At the DFT (LDA) level, Ge1 Li8 O8 Si1 (Amm2) shows an alloy formation enthalpy from the Cmcm parent compounds Li₄GeO₄ and Li₄SiO₄ of 1.896 meV atom⁻¹.